Simulation summary

At the PBE+D3(BJ) level, an isolated sheet of SnPtS4 (P2/m) (number of layers: 2) shows a mean NN distance of 2.429 Å, a thickness d from the bottommost to the topmost atom of 8.164 Å and a mean interlayer d-spacing of 5.345 Å.
At the SevenNet-l3i5 (machine-learned potential) level, a neutral Si vacancy (site 1 of 5) in SnSi13 (R3) (42-atom cell, Si-rich) shows an energy of formation of 1.4 eV.